First-principles data

compound	space group	functional	result	experiment
MgAlH5	C2221	r2SCAN shifted to the HSE06 gap	refractive index at long wavelengths 1.95; electronic permittivity 3.79; refractive index at 589 nm 2.00; birefringence at long wavelengths 0.054; birefringence at 589 nm 0.061; Abbe number 25	-
K2WBr6	I4/m	r2SCAN+U+rVV10 shifted to the HSE06 gap	refractive index at long wavelengths 2.09; electronic permittivity 4.35; refractive index at 589 nm 2.19; birefringence at long wavelengths 0.184; birefringence at 589 nm 0.261; onset of direct absorption at 1 per μm 1.67 eV	-
RbK2TlI4	#10	r2SCAN shifted to the HSE06 gap + spin-orbit coupling	refractive index at long wavelengths 1.88; electronic permittivity 3.53; refractive index at 589 nm 1.95; birefringence at long wavelengths 0.011; birefringence at 589 nm 0.014; Abbe number 16	-
Fr2LiTlBr6	#225	r2SCAN+rVV10 shifted to the HSE06 gap	refractive index at long wavelengths 2.02; electronic permittivity 4.07; refractive index at 589 nm 2.24; onset of direct absorption at 1 per μm 1.89 eV; calculated onset above band gap 0.28 eV; onset of direct absorption at 10 per μm 2.73 eV	-
BaSb	#189	r2SCAN+rVV10 shifted to the HSE06 gap	refractive index at long wavelengths 2.91; electronic permittivity 8.47; refractive index at 589 nm 3.88; birefringence at long wavelengths 0.812; birefringence at 589 nm 2.450; onset of direct absorption at 1 per μm 1.60 eV	-
pentahydrite (MgSO4·5H2O)	-	r2SCAN+rVV10 shifted to the HSE06 gap	refractive index at long wavelengths 1.50; electronic permittivity 2.25; refractive index at 589 nm 1.51; birefringence at long wavelengths 0.018; birefringence at 589 nm 0.018; Abbe number 91	refractive index 1.482 (pentahydrite, at 589 nm, least principal value)
9R-ZnS	R3m	r2SCAN shifted to the HSE06 gap	refractive index at long wavelengths 2.28; electronic permittivity 5.20; refractive index at 589 nm 2.37; birefringence at long wavelengths 0.012; birefringence at 589 nm 0.013; Abbe number 20	ZnS (phase not stated): electronic permittivity 5.2; ZnS (wurtzite, P63mc): size of the birefringence 0.02; ZnS (zincblende, F-43m): refractive index 2.25 (at 10600 nm)
YMnAlS4	#74	r2SCAN shifted to the HSE06 gap	refractive index at long wavelengths 2.38; electronic permittivity 5.67; refractive index at 589 nm 2.53; birefringence at long wavelengths 0.042; birefringence at 589 nm 0.059; onset of direct absorption at 1 per μm 2.54 eV	-
scheelite-type lithium holmium fluoride	-	r2SCAN shifted to the HSE06 gap	refractive index at long wavelengths 1.48; electronic permittivity 2.20; refractive index at 589 nm 1.49; birefringence at long wavelengths 0.012; birefringence at 589 nm 0.012; Abbe number 110	refractive index 1.498 (single crystal, at 589 nm, along c)
Th2H2TeSe2	#166	r2SCAN+rVV10 shifted to the HSE06 gap	refractive index at long wavelengths 2.78; electronic permittivity 7.73; refractive index at 589 nm 3.01; birefringence at long wavelengths 0.036; birefringence at 589 nm 0.025; Abbe number 9.5	-
RbSn2Cl5	I4/mcm	r2SCAN+rVV10 shifted to the HSE06 gap	refractive index at long wavelengths 2.04; electronic permittivity 4.18; refractive index at 589 nm 2.13; birefringence at long wavelengths 0.068; birefringence at 589 nm 0.095; Abbe number 17	-
Sr3VN3	#63	r2SCAN shifted to the HSE06 gap	refractive index at long wavelengths 2.51; electronic permittivity 6.31; refractive index at 589 nm 3.16; birefringence at long wavelengths 0.428; birefringence at 589 nm 1.580; onset of direct absorption at 1 per μm 2.23 eV	-
BaSc2(SeO3)4	P-1	r2SCAN shifted to the HSE06 gap	refractive index at long wavelengths 1.82; electronic permittivity 3.33; refractive index at 589 nm 1.86; birefringence at long wavelengths 0.119; birefringence at 589 nm 0.129; Abbe number 38	-
Rb6BrF5	C2/m	r2SCAN+rVV10 shifted to the HSE06 gap	refractive index at long wavelengths 1.49; electronic permittivity 2.23; refractive index at 589 nm 1.50; birefringence at long wavelengths 0.003; birefringence at 589 nm 0.003; Abbe number 65	-
KNaNpSe3	#11	r2SCAN+rVV10 shifted to the HSE06 gap	refractive index at long wavelengths 2.35; electronic permittivity 5.54; refractive index at 589 nm 2.71; birefringence at long wavelengths 0.241; birefringence at 589 nm 0.545; onset of direct absorption at 1 per μm 1.95 eV	-
CsPbCrCl6	#149	r2SCAN+U+rVV10 shifted to the HSE06 gap	refractive index at long wavelengths 1.77; electronic permittivity 3.13; refractive index at 589 nm 1.82; birefringence at long wavelengths 0.055; birefringence at 589 nm 0.063; Abbe number 23	-
K2NaV3F12	#148	r2SCAN+U shifted to the HSE06 gap	refractive index at long wavelengths 1.47; electronic permittivity 2.16; refractive index at 589 nm 1.49; birefringence at long wavelengths 0.035; birefringence at 589 nm 0.023; Abbe number 21	-
Tl4OsO5	#79	r2SCAN+rVV10 shifted to the HSE06 gap	refractive index at long wavelengths 2.99; electronic permittivity 8.92; refractive index at 589 nm 2.09; birefringence at long wavelengths 0.537; birefringence at 589 nm 0.638; onset of direct absorption at 1 per μm 1.44 eV	-
Tl2AgAlF6	#225	r2SCAN shifted to the HSE06 gap	refractive index at long wavelengths 1.73; electronic permittivity 3.00; refractive index at 589 nm 1.76; Abbe number 42; onset of direct absorption at 1 per μm 5.40 eV; calculated onset above band gap 0.48 eV	-
Bi25GaO39	#1	r2SCAN shifted to the HSE06 gap	refractive index at long wavelengths 2.35; electronic permittivity 5.51; refractive index at 589 nm 2.45; birefringence at long wavelengths 0.006; birefringence at 589 nm 0.008; Abbe number 17	-
TlCrS2	#11	r2SCAN shifted to the HSE06 gap	refractive index at long wavelengths 3.15; electronic permittivity 9.91; refractive index at 589 nm 3.96; birefringence at long wavelengths 0.156; birefringence at 589 nm 0.202; onset of direct absorption at 1 per μm 1.53 eV	-
Li6CoOF6	#12	r2SCAN+U shifted to the HSE06 gap	refractive index at long wavelengths 1.52; electronic permittivity 2.31; refractive index at 589 nm 1.54; birefringence at long wavelengths 0.086; birefringence at 589 nm 0.100; Abbe number 48	-
Y2CuInSe4	#63	r2SCAN+rVV10 shifted to the HSE06 gap	refractive index at long wavelengths 2.90; electronic permittivity 8.40; refractive index at 589 nm 3.20; birefringence at long wavelengths 0.014; birefringence at 589 nm 0.204; onset of direct absorption at 1 per μm 1.56 eV	-
PtS2O6F2	#147	r2SCAN+rVV10 shifted to the HSE06 gap	refractive index at long wavelengths 1.66; electronic permittivity 2.76; refractive index at 589 nm 1.68; birefringence at long wavelengths 0.076; birefringence at 589 nm 0.082; Abbe number 46	-